Simulation summary

compound; space group; case; method; remark; result
bare Ru(0001); -; reaction Ru(PhEt)(Et-chd) → Ru(PhEt)* + Et-chd* (Ru(PhEt)(Et-chd) = (1-ethyl-1,4-cyclohexadiene)(ethylbenzene)ruthenium), 1.01 nm² cell; r2SCAN+rVV10; "this method missed its lab check on barriers; a higher saddle may lie on the way; crowded by its periodic images; the adsorbed molecule has a nearly broken bond"; ETS − EIS, with the adsorbed state as initial state (IS) 1.29 eV
α-Al2O3; R-3c; complex formed by carbon replacing aluminum and a vacancy on the aluminum sublattice, charge 0, spin 1, about C1 symmetry, nucleus: Al with 6 O at 1.84 to 1.98 Å, 1.87 Å from the atom with the most spin; r2SCAN on HSE06 geometries; the ground state is unsure; "aluminum-27 nuclear quadrupole coupling eQV_zz/h -2.51 MHz; net unpaired spin inside the atomic Voronoi polyhedron -0.007 electrons"
AlMeCl2 adsorbed on Si(100)-(2×1), with one OH and one H on each dimer, and every OH on the same side of the row; -; 0.85 intact molecules per nm²; r2SCAN+rVV10; -; adsorption-induced vacuum level shift 0.49 eV
alpha-quartz SiO2; -; complex formed by arsenic replacing silicon and a vacancy on the oxygen sublattice, net magnetization 1 μB (q = +2), 0 μB (q = +1), metastable geometry for q = +2; HSE; such barriers missed their lab check, and real ones can be far lower; Eb,p (classical, CC diagram, q = +1 before capture) 0.14 eV
gas-phase reaction BH2(OtBu) → BH2 + OtBu; -; -; PBE0-D3(BJ); not checked against measurements; "bond dissociation energy at 298 K (as an enthalpy) 569.7 kJ/mol; ΔS_rxn at 298 K and 1 bar 170 J/(mol K)"
Si_Hf at the 180° domain wall on (100) in polar orthorhombic HfO2 (space group Pca2_1); -; tetragonal mode preserved across the wall, polar layers in registry, charge state 0, defect at (0, 0, 0) in the nonpolar parent cell, one defect per 51 Å² of wall; HSE06 on r2SCAN+rVV10 geometries; not checked against measurements; absolute energy difference between the two domains 0.006 eV
cubic W; Im-3m; Bi on W's site at the 1/2⟨111⟩ screw dislocation, b = 1/2⟨111⟩, line direction ⟨111⟩, defect spacing of 8.2 Å along the line; r2SCAN on PBEsol geometries; this method missed its lab check; defect–dislocation binding energy, positive for attraction 1.23 eV
*Al(CH3)3 → *Al(CH3)2 + *CH3 on Rh(111) (CH3 precoverage 7.0 nm⁻²); -; slab cell with a surface area of 1.01 nm²; RPBE//rev-vdW-DF2; "the saddle has no imaginary mode on a rigid slab; the saddle is mainly another motion than the bond's breaking; it binds differently on the clean surface"; ΔETS relative to the clean surface (gas-phase reference for both) 3.09 eV